First-principles data

Tb3WO6(BO3) [P63], Nb on W's site
functional: HSE
remark: further charges may be stable; 4f levels left out
(+1/-1) thermodynamic transition level above the valence band edge: 1.36 eV
(+1/-1) thermodynamic transition level below the conduction band edge: 3.50 eV

monoclinic HfO2 [P21/c], Ba on Hf's site next to Sn on Hf's site
functional: PBE0
remark: some electrons of Ba_Hf–Sn_Hf(-4) may be the host's own; the host may rearrange around Ba_Hf–Sn_Hf(-4)
(-2/-4) thermodynamic transition level above the valence band edge: 5.35 eV

CdGaAsS [R3m, rhombohedral], missing Ga atom
functional: r²SCAN with HSE06 band edges
(+3/+1) thermodynamic transition level above the valence band edge: 0.52 eV
(+3/+1) thermodynamic transition level below the conduction band edge: 0.87 eV
(-2/-3) thermodynamic transition level above the valence band edge: 1.26 eV
(-2/-3) thermodynamic transition level below the conduction band edge: 0.12 eV

PtGeSe [Pca2$_1$, orthorhombic], Se-site F
functional: HSE
remark: further charges may be stable
(+1/0) thermodynamic transition level above the valence band edge: 0.85 eV
(+1/0) thermodynamic transition level below the conduction band edge: 0.00 eV

InN, In self-interstitial
functional: HSE
remark: further charges may be stable
(+3/+2) thermodynamic transition level above the valence band edge: 0.63 eV
(+3/+2) thermodynamic transition level below the conduction band edge: 0.04 eV
(+2/+1) thermodynamic transition level above the valence band edge: 0.66 eV
(+2/+1) thermodynamic transition level below the conduction band edge: 0.02 eV
(+1/0) thermodynamic transition level above the valence band edge: 0.67 eV
(+1/0) thermodynamic transition level below the conduction band edge: 0.00 eV

wurtzite ZnO [P63mc], Ir on Zn's site
functional: r²SCAN with HSE06 band edges
remark: further charges may be stable
(+3/+2) thermodynamic transition level above the valence band edge: 0.70 eV
(+3/+2) thermodynamic transition level below the conduction band edge: 1.83 eV
(+2/+1) thermodynamic transition level below the conduction band edge: 0.68 eV

Ba$_2$Ca(BO$_3$)$_2$ [C2/m, monoclinic], Ca-site Li
functional: HSE
remark: further charges may be stable
(0/-1) thermodynamic transition level above the valence band edge: 0.67 eV
(0/-1) thermodynamic transition level below the conduction band edge: 5.23 eV

Cu$_2$S [P4$_3$2$_1$2, tetragonal], H at an interstitial site
functional: HSE
(+1/0) thermodynamic transition level above the valence band edge: 0.40 eV
(+1/0) thermodynamic transition level below the conduction band edge: 1.33 eV
(0/-1) thermodynamic transition level above the valence band edge: 1.11 eV
(0/-1) thermodynamic transition level below the conduction band edge: 0.63 eV